First-principles data

SevenNet-l3i5 (machine-learned potential) run on cubic AlPd [P2_13], germanium on the palladium site (Ge_Pd), substituted fraction x = 1/16 finished: ΔE_sub = 2.11 eV
HSE06 run on zinc-blende GaSb [F-43m], Cu substituting for Ga, 1 in 16 (remark: doubtful) finished: ΔE_sub = 1.60 eV
TM run on monoclinic Pd3CoSi4 [Pm], bismuth on the silicon site (Bi_Si) (site 4 of 4), substituted fraction x = 1/16 (remark: doubtful: it includes the strain energy of another functional's geometry) finished: ΔE_sub = 2.28 eV
PET-MAD-S 1.6 (machine-learned potential) run on rhombohedral Pd4Mg3Sb [R-3m], gallium on the antimony site (Ga_Sb), substituted fraction x = 1/4 finished: ΔE_sub = -0.38 eV
r²SCAN run on SnSi7C2Ge6 [Cm], B substituting for C (4-fold site), 1 in 6 finished: ΔE_sub = -0.53 eV
r²SCAN+rVV10 run on W3MoS5Te3 [P3m1], Sb substituting for W (site 1 of 3), 1 in 9 finished: ΔE_sub = 4.49 eV
r²SCAN+rVV10 run on InGaSeTe, Cd substituting for In in a sheet, 1 in 9 (remark: doubtful) finished: ΔE_sub = 0.64 eV
HSE06 run on Ga6As5Sb [Pmm2], Sn substituting for As (site 2 of 3), 1 in 20 (remark: doubtful: it includes the strain energy of another functional's geometry) finished: ΔE_sub = 1.96 eV
r²SCAN+rVV10 run on orthorhombic Ga2Ca2O5 [Ima2], germanium on the oxygen site (Ge_O) (4-fold site), substituted fraction x = 1/20 finished: ΔE_sub = 8.99 eV
r²SCAN+rVV10 run on W3ReSe8 [Imm2], P substituting for Se (site 4 of 4), 1 in 16 finished: ΔE_sub = 0.00 eV
MACE-MPA-0 (machine-learned potential) run on hexagonal SnAuBa [P6_3/mmc], lead on the tin site (Pb_Sn), substituted fraction x = 1/8 finished: ΔE_sub = 0.37 eV
HSE06 run on monoclinic GaIn2P3 [P2_1], aluminum on the gallium site (Al_Ga), substituted fraction x = 1/4 (remark: doubtful: it includes the strain energy of another functional's geometry) finished: ΔE_sub = -0.49 eV
r²SCAN+D3(BJ)-ATM run on hexagonal La2O3 [P-3m1], Br substituting for O (4-fold site), 1 in 27 finished: ΔE_sub = 6.23 eV
PBEsol run on R-Nb2O5, phosphorus on the oxygen site (P_O) (next to 3 Nb), substituted fraction x = 1/30 finished: ΔE_sub = 6.61 eV
r²SCAN+SOC run on tetragonal Zn2CuPd9 [P4/mmm], gallium on the zinc site (Ga_Zn), substituted fraction x = 1/8 (remark: doubtful: it includes the strain energy of another functional's geometry) finished: ΔE_sub = -0.48 eV
r²SCAN+D3(BJ)-ATM run on Sc4HfTiO10 [Cm], Hg substituting for Sc (site 1 of 4), 1 in 12 finished: ΔE_sub = 10.95 eV
PET-OMAD-S (machine-learned potential) run on orthorhombic Sn4Pt3La2Mg [C222], zinc on the tin site (Zn_Sn) (site 3 of 3), substituted fraction x = 1/12 finished: ΔE_sub = 0.59 eV
PBEsol run on triclinic SnRhS [P-1], selenium on the sulfur site (Se_S), substituted fraction x = 1/12 finished: ΔE_sub = 0.27 eV
r²SCAN run on orthorhombic PbCuYS3 [Pnma], antimony on the lead site (Sb_Pb), substituted fraction x = 1/8 (remark: doubtful: the cells may differ in a second way, such as a distortion that only some of them made, so their differences needn't come from the stated change) finished: ΔE_sub = 2.06 eV
PET-MAD-S 1.6 (machine-learned potential) run on rhombohedral MoHf2Ti2C5 [R-3m], zirconium on the hafnium site (Zr_Hf), substituted fraction x = 1/8 finished: ΔE_sub = 0.14 eV
PBEsol run on tetragonal AlAgZr2 [P4/mmm], zinc on the aluminum site (Zn_Al), substituted fraction x = 1/8 finished: ΔE_sub = 0.49 eV
TM run on hexagonal Ta2N [P-31m], ruthenium on the tantalum site (Ru_Ta), substituted fraction x = 1/18 (remark: doubtful: it includes the strain energy of another functional's geometry) finished: ΔE_sub = 2.09 eV
PBEsol run on cubic TiSnBa2O6 [Fm-3m], scandium on the titanium site (Sc_Ti), substituted fraction x = 1/4 finished: ΔE_sub = 1.29 eV
PET-OMAD-S (machine-learned potential) run on D019 Ir3Mo, rhodium on the molybdenum site (Rh_Mo), substituted fraction x = 1/6 finished: ΔE_sub = 1.62 eV
r²SCAN run on rhombohedral Pd3Mg2Si [R-3m], bismuth on the silicon site (Bi_Si), substituted fraction x = 1/4 finished: ΔE_sub = 1.69 eV
MACE-MPA-0 (machine-learned potential) run on Cu2ZnSnSe4 [I-42m], Si substituting for Sn, 1 in 4 finished: ΔE_sub = 0.06 eV
r²SCAN+D3(BJ)-ATM run on monoclinic AlBa2LiS4 [P2_1/m], phosphorus on the sulfur site (P_S) (site 1 of 3), substituted fraction x = 1/16 finished: ΔE_sub = 3.11 eV
PET-OMat-S (machine-learned potential) run on cubic NiTa3 [Pm-3n], gold on the nickel site (Au_Ni), substituted fraction x = 1/8 finished: ΔE_sub = 0.11 eV
SOGGA11 run on hexagonal SnNiNb [P6_3/mmc], zinc on the tin site (Zn_Sn), substituted fraction x = 1/12 finished: ΔE_sub = 0.41 eV
r²SCAN run on monoclinic PdCaSi [P2_1/c], cobalt on the palladium site (Co_Pd), substituted fraction x = 1/8 finished: ΔE_sub = 1.41 eV
LDA run on orthorhombic SnGa2ZnN4 [Pmm2], vanadium on the tin site, substituted fraction x = 1/4 (remark: doubtful: it includes the strain energy of another functional's geometry) finished: ΔE_sub = -1.75 eV
PET-MAD-S 1.6 (machine-learned potential) run on D019 SnTi3 [P6_3/mmc], sodium on the tin site (Na_Sn), substituted fraction x = 1/6 finished: ΔE_sub = 4.14 eV